Computed values

When Rb2MnSc2S6 [C2/m] is calculated with r2SCAN meta-GGA, the magnetic moment at the Mn site is 3.12 Bohr magnetons.

We ran r2SCAN meta-GGA on NaLi₂CuF₆ [R3] and found that its magnetic moment at the Cu site is 1.22 Bohr magnetons.

We ran r2SCAN+U+rVV10 on TlCuCoCl₄ [I4̄] and found that its magnetic moment at the Cu site is 0.05 Bohr magnetons, its magnetic moment at the Co site is 2.57 Bohr magnetons and its magnetic moment at the Cl site is 0.05 Bohr magnetons.

We ran r2SCAN meta-GGA on VRh2Au2 [I4/mmm] and found that its magnetic moment at the V site is 0.82 Bohr magnetons and its magnetic moment at the Rh site is -0.04 Bohr magnetons.

When Eu3SbN [Pm-3m] is calculated with r2SCAN+rVV10, the magnetic moment at the Eu site is 6.64 Bohr magnetons, the magnetic moment at the Sb site is -0.14 Bohr magnetons and the magnetic moment at the N site is -0.30 Bohr magnetons.

When MnCo2PtN [P4/mmm] is calculated with r2SCAN meta-GGA, the magnetic moment at the Mn site is 3.21 Bohr magnetons, the magnetic moment at the Co site is 1.68 Bohr magnetons, the magnetic moment at the Pt site is 0.35 Bohr magnetons and the magnetic moment at the N site is 0.05 Bohr magnetons.

When Y₅Ge₃S [P6₃/mcm] is calculated with r2SCAN meta-GGA, the magnetic moment at the Ge site is -0.04 Bohr magnetons.

When Ca2NiRhSi2 [P-4m2] is calculated with r2SCAN meta-GGA, the magnetic moment at the Ni site is 0.41 Bohr magnetons and the magnetic moment at the Rh site is 0.22 Bohr magnetons.

When MgCr4S8 [F-43m] is calculated with r2SCAN meta-GGA, the magnetic moment at the Cr site is 2.61 Bohr magnetons.

When Sr2RhO4 [I41/acd] is calculated with r2SCAN meta-GGA, the magnetic moment at the Rh site is 0.52 Bohr magnetons.

We ran r2SCAN meta-GGA on KZr₂F₈ [C2/m] and found that its magnetic moment at the Zr site is 0.24 Bohr magnetons.

When TiV₃Fe₄ [P4/mmm] is calculated with r2SCAN meta-GGA, the magnetic moment at the Ti site is -0.80 Bohr magnetons.

When Ag₂InF₆ [P4₂/mnm] is calculated with r2SCAN meta-GGA, the magnetic moment at the Ag site is 0.33 Bohr magnetons.

When Co₂AlGe [P4/mmm] is calculated with r2SCAN meta-GGA, the magnetic moment at the Co site is 0.81 Bohr magnetons and the magnetic moment at the Al site is -0.03 Bohr magnetons.

When MnPa₄O₁₀ [I4/m] is calculated with r2SCAN meta-GGA, the magnetic moment at the Mn site is 4.40 Bohr magnetons and the magnetic moment at the Pa site is -0.37 Bohr magnetons.

When ScZrCoSi₂ [C2/m] is calculated with r2SCAN meta-GGA, the magnetic moment at the Zr site is -0.03 Bohr magnetons and the magnetic moment at the Co site is 0.63 Bohr magnetons.